Crystal	Space group	System	Method	Remark	Result
BaMg3	P63/mmc	(0001) slab, 5.4 Å thick film	SCAN+rVV10	-	work function 2.64 eV
Ta3Al2	P4/mbm	(1 0 0) slab, 17.3 Å thick film	LDA	-	density of states within about 0.2 eV of the Fermi level 0.556 states/eV per atom
Sb2SSeTe	P1	neutral sulfur vacancy (site 1 of 3), supercell size: 30 atoms, reference: pure elements	rVV10	doubtful: it relaxed to a cell whose proportions differ from the given one's by over 8%	formation energy 1.55 eV
ZrPd7As2	I4/mmm	(1 0 0) slab, 8.1 Å thick film	HSE06	-	computed band gap 0.00 eV
Cu2GeS2Se	Imm2	antimony incorporated on the germanium sublattice, 1 out of 5	N12	-	density of states within about 0.4 eV of the Fermi level 0.253 states/eV per atom
InGa4P2Sb3	Cm	tin incorporated on the antimony sublattice (next to 2 Ga and 2 In), 1 out of 9	HISS	-	density of states within about 0.4 eV of the Fermi level 0.050 states/eV per atom
KAgF5	-	(100)-oriented slab, slab thickness of about 13 Å, indexed in the ordered cell, F atoms nearest the surface replaced with Br	GGA-PBEsol	-	work function 7.29 eV
Ta2VO6	C2/m	neutral Ta vacancy, 36-atom cell	r²SCAN-L	-	net spin moment of the cell 7 μB; largest spin moment on one atom 1.926 μB